Computed values

DFT (LDA) gives wurtzite-structure GaN containing 25 at.% calcium and 25 at.% germanium relative to total cations (fully relaxed, single Ga24Ca12Ge12N48 SQS) (remark: not checked against measurements) a static permittivity perpendicular to c (at fixed strain) of 11.77 and a static permittivity along c (at fixed strain) of 12.41.
DFT-r2SCAN predicts that wurtzite-type AlN doped with beryllium on 4.17% of the cation sites and oxygen on 4.17% of the anion sites (fully relaxed, single Al46Be2N46O2 SQS) has a static permittivity perpendicular to c (at fixed strain) of 7.81 and a static permittivity along c (at fixed strain) of 9.12.
r2SCAN+rVV10 gives lanthanum-doped wurtzite AlN (8.33% of cation sites) ((0001) film, -2% biaxial strain, one Al44La4N48 SQS) (remark: not checked against measurements) a static permittivity perpendicular to c (at fixed strain) of 9.17 and a static permittivity along c (at fixed strain) of 11.02.
r2SCAN+rVV10 predicts that wurtzite-structure AlN containing 12.5 at.% calcium and 12.5 at.% silicon relative to total cations (fully relaxed, single Al36Ca6Si6N48 SQS) has a static permittivity perpendicular to c (at fixed strain) of 8.81 and a static permittivity along c (at fixed strain) of 9.89.
DFT-r2SCAN predicts that wurtzite Al0.67Sc0.33N with Ga on 8.33% of the cation sites ((0001) film at +2% biaxial strain, one quasi-random Al28Sc16Ga4N48 cell) (remark: not checked against measurements) has a static permittivity perpendicular to c (at fixed strain) of 9.96 and a static permittivity along c (at fixed strain) of 15.01.
DFT-PBEsol predicts that Ca-substituted wurtzite AlN, 6.25% on cation sites, with 2.08% of N sites vacant to compensate (fully relaxed, single Al45Ca3N47 SQS) has a static permittivity perpendicular to c (at fixed strain) of 8.92 and a static permittivity along c (at fixed strain) of 11.95.
DFT-PBEsol gives wurtzite-structure GaN containing 16.7 at.% zinc and 16.7 at.% zirconium relative to total cations ((0001) film, -2% biaxial strain, one Ga32Zn8Zr8N48 SQS) (remark: not checked against measurements) a static permittivity perpendicular to c (at fixed strain) of 11.67 and a static permittivity along c (at fixed strain) of 14.21.
DFT-PBEsol gives wurtzite Al0.83Sc0.17N with O on 6.25% of the anion sites and compensating vacancies on 2.08% of the cation sites (stress-free, one quasi-random Al39Sc8N45O3 cell) a static permittivity perpendicular to c (at fixed strain) of 8.92 and a static permittivity along c (at fixed strain) of 12.87.
DFT (LDA) gives wurtzite-structure AlN containing 12.5 at.% beryllium and 12.5 at.% hafnium relative to total cations (fully relaxed, single Al36Be6Hf6N48 SQS) (remark: linear only in small fields) a static permittivity perpendicular to c (at fixed strain) of 9.60 and a static permittivity along c (at fixed strain) of 14.29.
DFT-HSE06 predicts that wurtzite-structure AlN containing 2.08 at.% lithium and 4.17 at.% silicon relative to total cations (fully relaxed, single Al45Si2LiN48 SQS) has a static permittivity perpendicular to c (at fixed strain) of 7.82 and a static permittivity along c (at fixed strain) of 9.30.
r2SCAN+rVV10 gives wurtzite AlN with Si on 6.25% of the cation sites and compensating vacancies on 2.08% of the cation sites ((0001) film at -2% biaxial strain, one quasi-random Al44Si3N48 cell) (remark: not checked against measurements) a static permittivity perpendicular to c (at fixed strain) of 7.65 and a static permittivity along c (at fixed strain) of 8.97.
r2SCAN+rVV10 predicts that wurtzite-structure AlN containing 8.33 at.% calcium and 8.33 at.% titanium relative to total cations ((0001) film, 0% biaxial strain, one Al40Ca4Ti4N48 SQS) (remark: not checked against measurements) has a static permittivity perpendicular to c (at fixed strain) of 9.00 and a static permittivity along c (at fixed strain) of 11.31.
r2SCAN+rVV10 predicts that wurtzite ZnO doped with Sc (4.17% of cation sites), charge-compensated by cation vacancies (2.08% of cation sites) (fully relaxed, single Zn45Sc2O48 SQS) (remark: not checked against measurements) has a static permittivity perpendicular to c (at fixed strain) of 8.70 and a static permittivity along c (at fixed strain) of 11.35.
DFT-r2SCAN gives scandium-doped wurtzite AlN (4.17% of cation sites) (fully relaxed, single Al46Sc2N48 SQS) a static permittivity perpendicular to c (at fixed strain) of 7.99 and a static permittivity along c (at fixed strain) of 9.54.
DFT-PBEsol gives boron-doped wurtzite AlN (4.17% of cation sites) (fully relaxed, single Al46B2N48 SQS) a static permittivity perpendicular to c (at fixed strain) of 8.45 and a static permittivity along c (at fixed strain) of 9.94.
DFT-HSE06 gives wurtzite Al0.75Sc0.25N with Si on 12.5% of the cation sites and compensating vacancies on 4.17% of the cation sites (stress-free, one quasi-random Al28Sc12Si6N48 cell) a static permittivity perpendicular to c (at fixed strain) of 9.30 and a static permittivity along c (at fixed strain) of 13.47.